Computed values

Task: estimate the r2SCAN+rVV10 result for the etch step (*O)2(*SiF)SiF + HF(g) → (*O)(*SiF)SiF2 + *OH (HF breaking the Si-O back bond; O inserted in two of its back bonds) on (2×1) Si(100) with one fluorine atom chemisorbed on each atom of the surface dimers (supercell cross-section 1.18 nm²).
Answer: length of the newly formed Si–F bond in the product 1.60 Å and length of the newly formed O–H bond in the product 0.97 Å

Task: estimate the r2SCAN+rVV10 result for the etch step (*O)3SiF + HF(g) → (*O)2SiF2 + *OH (HF breaking the Si-O back bond, with a neighbouring group of the surface as the proton's relay) on OH-covered amorphous SiO2 (4.1 nm⁻²) (initial first coordination shell of one Si: F at 1.59 Å and O at 1.60, 1.63, 1.63 Å, in-plane cell area 1.45 nm²) (remark: one patch of a glass that a learned potential made; one site of one small amorphous model; the reference surface relaxed to a lower form; the surface is metastable, as it has a lower form).
Answer: length of the newly formed Si-F bond in the product 1.58 Å, length of the new O-H bond in the product (shorter of two) 0.96 Å and length of the new O-H bond in the product (longer of two) 0.96 Å